Computed values

Calculations on Cs2GeS4 [C2/m, monoclinic] with r2SCAN+rVV10 yield a bulk modulus B of 18 GPa.
Calculations on YMgGa4 [P-6m2] with r2SCAN meta-GGA yield a bulk modulus B of 68 GPa.
Calculations on Zn2Ga5Al2 [P-1, triclinic] with r2SCAN meta-GGA yield a bulk modulus B of 64 GPa.
Calculations on YPtIn6 [P4/mmm, tetragonal] with r2SCAN meta-GGA yield a bulk modulus B of 69 GPa.